First-principles data

| Formula | Case | Method | Remark | Result |
|---|---|---|---|---|
| a free-standing (001) film of 6 cation layers cut from monoclinic (P21/c) Hf0.5Zr0.5O2 | Hf and Zr in alternate planes, with 1 × (O replaced by 2 F) on each face per 27 Å² cell | r2SCAN+rVV10 | not checked against measurements | effective coordination number (ECoN) of cation layer 1 from the higher-vacuum-level surface 6.0; effective coordination number (ECoN) of cation layer 2 from the higher-vacuum-level surface 6.7; effective coordination number (ECoN) of cation layer 3 from the higher-vacuum-level surface 6.7; effective coordination number (ECoN) of cation layer 4 from the higher-vacuum-level surface 6.7; effective coordination number (ECoN) of cation layer 5 from the higher-vacuum-level surface 6.7; effective coordination number (ECoN) of cation layer 6 from the higher-vacuum-level surface 5.9 |
| Si(100)-(2×1), with one H on each dimer atom | reaction H2 → H* + H* (opening one of the surface's Si-Si bonds), 1.18 nm² cell | r2SCAN+rVV10 | not checked against measurements | adsorbed-product state energy with respect to the isolated reactants -0.21 eV |